| compound | symmetry | functional | result |
|---|---|---|---|
| Fe₂LaO₇Sr₂ | I4/mmm | r2SCAN+U | spin polarisation of the current 100 % |
| AsLa₆S₅ | C2/m | r2SCAN+rVV10 | plasma frequency 4.76 eV; Fermi velocity vF (rms) 6.76 ×10⁵ m/s; interconnect figure of merit ρλ 15.2 ×10⁻¹⁶ Ω m²; lowest plasma frequency ωp 4.67 eV; maximum plasma frequency 4.84 eV; ρλ along the most favorable axis 14.8 ×10⁻¹⁶ Ω m² |